First-principles data

When Ni4AgSb [C2/m] is calculated with r²SCAN, the volume is 13 Å³ per atom.
We ran PBEsol on Ag8CuNi [Cmmm] (+3% biaxial strain in the (001) plane) and found that its volume is 16 Å³ per atom.
When HfFe4Pd [F-43m] is calculated with PBEsol, the volume is 13 Å³ per atom.
When ZrNa<sub>2</sub>Cs<sub>2</sub>S<sub>3</sub>Se [P1] is calculated with r²SCAN, the volume is 38 Å³ per atom.